| Crystal | Case | Theory | Remark | O K-edge XAS peak cross-section (1st of 4 peaks) [Mb] | Maximum cross-section σ_max of O K-edge absorption peak 2 of 4 [Mb] | Oxygen K-edge X-ray absorption cross section at peak 3 of 4 [Mb] | Peak absorption cross section σ_peak at the oxygen K edge (4th peak out of 4) [Mb] |
|---|---|---|---|---|---|---|---|
| reduced-density amorphous InGaZnO₄ (ρ = 4.75 g cm⁻³) | O atom (neighbours Zn at 1.92 Å (which has 4 O), In at 2.09 Å (4 O), In at 2.45 Å (6 O), In at 2.48 Å (5 O); 2.73 Å from the defect) at an O vacancy (charge +2; the missing O was bonded to 2 In and 1 Zn; nearest metals In at 2.2 Å, Zn at 2.3 Å, In at 2.4 Å, Ga at 3.2 Å and In at 3.5 Å), smeared by 1 eV, energy axis anchored to the peak position measured for ZnO | r2SCAN with half a core hole | not checked against measurements; a learned potential made the glass; includes a lasting rearrangement of the glass | 1.02 | 0.71 | 0.88 | 0.51 |